Computed values

| Compound | Symmetry | Method | Remark | Result |
|---|---|---|---|---|
| orthorhombic Ag<sub>3</sub>Ru<sub>3</sub>MoW | #38 | PBEsol | - | atomic volume 15.0 Å³/atom |
| LiYNiSi | F-43m | HSE06 | without LO-TO splitting | ω<sub>max</sub>(Γ) 399 cm⁻¹ |